Simulation summary

1. the gas-phase ligand exchange Rh(C2H5)2Cl + Zn(C2H5)2 → Rh(C2H5)3 + Zn(C2H5)Cl: ωB97X-D3(BJ) first reactant's reacting Rh–Cl bond length 2.23 Å, Mayer bond index for the Rh-Cl bond that reacts in the first reactant 0.87, first reactant's Hirshfeld charge on rhodium 0.34 e, R_Zn–C (reacting bond in reactant 2) 1.96 Å, Zn–C Mayer bond order in the second reactant (reacting bond) 0.97, Hirshfeld charge at the Zn center of the second reactant 0.48 e